ordered WS1.5Te0.5 (space group P3m1, No. 156) by rVV10 (remark: without LO-TO splitting) -> top zone-centre optical mode 400 cm-1
BeHg4STe4 (space group Imm2) by r²SCAN -> volume per atom 31 Å^3/atom
ordered Si0.5Ge0.125Sn0.375 (space group Cmm2, No. 35), (001)-plane biaxial strain: +4.5% by r²SCAN -> lattice parameter a 8.615 angstrom, lattice constant b 8.726 angstrom, lattice constant c 5.714 angstrom, crystal density 4.184 g cm⁻³, avg. NN distance rNN 2.542 angstrom, distance from silicon to the closest atom in its first coordination shell 2.484 angstrom
RbPN2 (space group Fd-3m, No. 227) by GGA-PBEsol (remark: doubtful) -> harmonic average of the effective mass of holes over crystal directions 0.701 m_0
Ti3ReAu2 (space group P4/mmm) by r²SCAN -> lowest optical phonon frequency at Γ (imaginary shown as negative) 61.81 cm-1
Sr-Ca-Ni-Zn compound SrCaNi2Zn (space group Imm2, No. 44), using the SrCaPd2Zn cell parameters by PET-OMat-S (machine-learned potential) -> lowest optical phonon frequency at Γ (imaginary shown as negative) 83.50 cm-1
MgCdZnO3 (space group R3m) by r²SCAN -> heat of formation -1.9 eV per atom
Ge2BiGaTe5 (space group Cm), on the lattice of Ge2BiSbTe5 by rev-vdW-DF2 -> theoretical band-gap energy 0.3 eV
lanthanum copper arsenide LaCuAs2 (space group R-3m, No. 166) by r²SCAN (remark: doubtful) -> mean Fermi velocity ⟨vF⟩ 5.258 10⁵ m/s
Rb3KI4 (space group Cmmm), -2% biaxial strain in the (001) plane by r2SCAN+D3(BJ)-ATM -> theoretical band-gap energy 4.5 eV
La2In2Si3Ge (space group P3m1, No. 156) by r²SCAN -> DOS near EF (about ±0.4 eV) 0.356 states/eV per atom, highest Gamma-point phonon wavenumber of the calculated cell 298.3 cm-1, energy relative to the composition-weighted average of LaInSi2 and LaInGe2 in their P-3m1 forms 20.30 meV atom⁻¹
titanium silver telluride TiAg3Te4 (space group P-43m, No. 215) by LDA -> DOS near EF (about ±0.2 eV) 0.921 states/eV per atom
Ta2CoRu5 (space group I4/mmm), at 1.5 GPa by r²SCAN (remark: without LO-TO splitting) -> top zone-centre optical mode 256 cm-1
MgZn5S4Se2 (space group P3m1), +2% biaxial strain in the (0001) plane, other dimensions held by GGA-PBEsol (remark: without LO-TO splitting) -> top zone-centre optical mode 369 cm-1
Y-Ag-Ga-Al compound YAgGa2Al (space group F222, No. 22) by GGA-PBEsol -> DOS near EF (about ±0.4 eV) 0.230 states/eV per atom
In4NAs2Bi (space group R3m, No. 160) by GGA-PBEsol -> theoretical band-gap energy 0.0 eV